DFT results

compound  system  functional  remark  quadrupole coupling C_Q of ⁶⁷Zn [MHz]  field-gradient asymmetry η
amorphous InGaZnO4 (cooled at 270 K/ps)  Zn atom (bonded to 5 O at 2.02 to 2.21 Å), defect-free, quenched sample 3  r2SCAN meta-GGA  such values missed their lab check; a learned potential made the glass  18.3  0.27